Simulation summary

We ran harmonic transition-state theory on rev-vdW-DF2 on the cleavage of BH* to B* + H* on Mo(110) with a preadsorbed F adlayer of areal density 10.7 nm⁻² (A = 1.12 nm²) (remark: this method missed its lab check on clean surfaces' barriers; the layer rearranges into a higher form than its reference, and a lower one may exist; the layer has a lower arrangement that the search missed; the barrier may be too high, as the path starts above the reactants' lowest state) and found that its log10 of the forward rate constant in s⁻¹ (200 °C) is 5.9, its log10 of the forward rate constant in s⁻¹ (300 °C) is 7.1 and its log10 of the forward rate constant in s⁻¹ (400 °C) is 7.9.